Calculated properties

| Formula | Symmetry | Case | Method | Work function [eV] |
|---|---|---|---|---|
| intermetallic Sr₃Zn₃Al | No. 12 | (20-1) surface plane, outermost layer Sr, subsurface 2 Sr | r2SCAN meta-GGA | 2.35 |
| B2 NiGa | Pm-3m | (111) surface, ending in half a plane of Ni over Ga | r2SCAN meta-GGA | 4.64 |